Q: What does r2SCAN give for V_{N}⁰ (next to 3 Si) in ordered Ge₁.₅Si₁.₅N₄ (R3) (28-atom cell)?
A: The total spin moment ms of the cell is 1 μ_B and the maximum local spin moment is 0.106 μ_B.

Q: What does rVV10 give for a neutral Li interstitial in WMoSe4 (P-6m2) (24-atom cell) (remark: doubtful)?
A: The total spin moment ms of the cell is 0.299 μ_B and the maximum local spin moment is 0.094 μ_B.

Q: What does LDA give for Sb_{Ge} in a sheet of GeTe (25% Sb) (remark: doubtful)?
A: The total spin moment ms of the cell is 0.161 μ_B and the maximum local spin moment is 0.042 μ_B.

Task: estimate the LDA result for a neutral S vacancy (site 1 of 2) in MnPS3 (C2/m) (30-atom cell).
Answer: total spin moment ms of the cell 0.000 μ_B and maximum local spin moment 4.508 μ_B

Q: What does PBE give for Fe_{Ta}⁰ in intermetallic TaFe₂ (Fd3̄m) (24-atom cell) (remark: doubtful)?
A: The total spin moment ms of the cell is 23.44 μ_B.

Q: What does r2SCAN give for a neutral Si vacancy (site 2 of 2) in SnSi3O8 (C2) (24-atom cell)?
A: The total spin moment ms of the cell is 4 μ_B and the maximum local spin moment is 0.804 μ_B.

Q: What does LDA give for Rh_{Sc}⁰ in B2 ScRh (32-atom cell) (remark: doubtful: the moment doesn't fit the electron count, so bands are partly filled on this k-mesh)?
A: The total spin moment ms of the cell is 1.079 μ_B and the maximum local spin moment is 0.253 μ_B.

Q: What does PBEsol give for V_{Zn}⁰ in ordered Mg₀.₇₅Zn₀.₂₅O (C2/m) (32-atom cell)?
A: The total spin moment ms of the cell is 1.925 μ_B and the maximum local spin moment is 0.136 μ_B.